P2SSc3 (Immm) / phonons alone in r2SCAN, at 300 K / mean free path of electrons at 300 K in r2SCAN 13.5 nm